{"formula": "Au5 Mg1", "sg": "#12", "xc": "DFT (r2SCAN)", "PDOS(EF) of gold 5d orbitals per eV per atom of Au": 0.079}
{"formula": "ZnMnAlS4", "sg": "Imma", "xc": "DFT (r2SCAN)", "PDOS(EF) of zinc 3d orbitals per eV per atom of Zn": 0.009, "PDOS(EF) of manganese 3d orbitals per eV per atom of Mn": 0.51, "PDOS(EF) of aluminum 3p orbitals per eV per atom of Al": 0.010, "PDOS(EF) of sulfur 3p orbitals per eV per atom of S": 0.25}
{"formula": "In4 Ni15 Si1", "sg": "#123", "xc": "DFT (r2SCAN)", "PDOS(EF) of nickel 3d orbitals per eV per atom of Ni": 0.83, "PDOS(EF) of indium 5s orbitals per eV per atom of In": 0.11, "PDOS(EF) of indium 5p orbitals per eV per atom of In": 0.15, "PDOS(EF) of silicon 3p orbitals per eV per atom of Si": 0.17}
{"formula": "Ce3 K1 S6", "sg": "#11", "xc": "r2SCAN+rVV10", "PDOS(EF) of cerium 5d orbitals per eV per atom of Ce": 0.015, "PDOS(EF) of cerium 4f orbitals per eV per atom of Ce": 3.40, "PDOS(EF) of sulfur 3p orbitals per eV per atom of S": 0.022}